First-principles data

r²SCAN+rVV10 predicts that the removal of one surface atom as InI(g) on initially bare InP(110), after adsorbing 1.4 I per nm² (1.47 nm² cell) (remark: not checked against measurements; an upper bound) has a removal energy (at the easiest site found, with any ligands taken from the surface) of 2.85 eV.